Crystal & System & Functional & Remark & Segregation energy from an interstitial site in bulk MoSi2 (negative if bound) (most stable site) [eV] \\
\hline
interstitial F at the metastable form of the coincidence interface of tetragonal MoSi2(110) with O-terminated α-quartz SiO2(0001) & one solute atom per 1.59 nm², matched at 9:7 surface cells, rotated by 19°, SiO2 strained by 4.4% and 4% & PBEsol & not checked against measurements; an idealized interface, with no sites tried inside the SiO2; the partner has distorted; the clean interface may be only metastable & -6.87 \\
interstitial boron at the (103)/[010] symmetric tilt boundary in MoSi$_2$ (C11b structure) & one solute atom per 0.99 nm² & PBEsol & not checked against measurements & -0.89 \\